First-principles data

tetragonal KTl2LuF6 (I4/m)
functional: HSE
calculated smallest valence-to-conduction band separation at the same k-point: 5.35 eV
calculated electronic band gap E_g with SOC included: 5.15 eV
calculated smallest same-k valence-to-conduction gap with SOC: 5.15 eV

monoclinic Tl3La2NpTe6 (C2/m)
functional: HSE
calculated smallest valence-to-conduction band separation at the same k-point: 1.32 eV